Simulation summary

As<sub>2</sub>HfMg (R3m, rhombohedral), Se substituting for As (Se<sub>As</sub>) (site 1 of 2), substituted fraction x = 1/32; PET-OMAD-S (machine-learned potential); substitutional energy: -0.87 eV
Cu<sub>3</sub>Pd<sub>2</sub> (C2/m, monoclinic), neutral O in an interstitial position (O<sub>i</sub>), cell size N<sub>atoms</sub> = 30; PBEsol; electronic density of states near the Fermi level (within about 0.4 eV): 0.496 states/eV per atom